hexagonal ScCoNi3As4 (space group P63/mmc)
functional: r2SCAN+rVV10
calculated band gap: 0.00 eV

tetragonal Rb3PdO2 (space group P41212), gap: HSE06, wavelength: 589, thickness: 500
functional: r2SCAN
calculated Kane energy of the transition across the least direct gap: 0.00 eV